Compound, Symmetry, Case, Theory, Remark, Defect formation enthalpy ΔHf [eV]
Sr2CdTeO6, C2/m, "neutral vacant O site (3-fold site), 30-atom simulation cell, with respect to the elemental phases", r2SCAN meta-GGA, -, 3.50
Sc2Pd2Ag, P4/mbm, "neutral vacant Sc site, 30-atom simulation cell, with respect to the elemental phases", HSE06 hybrid DFT, doubtful: it includes the strain energy of another functional's geometry, 2.36